Computed values

α-cristobalite SiO₂ (101) with silanol number αOH = 4.9 nm⁻² (single silanols), C atom (bonded to H, 2 C and La; one of 15 alike) of intact adsorbed LaCp3, adsorbed at an areal density of 0.61/nm²
functional: PBEsol ΔSCF on r²SCAN+rVV10 geometries
remark: not checked against measurements; less sure, as electrons probably drifted into a level that the hole pulls down
core-level C 1s binding-energy shift (relative to C bonded to H, 2 C and La in gaseous LaCp3): -0.52 eV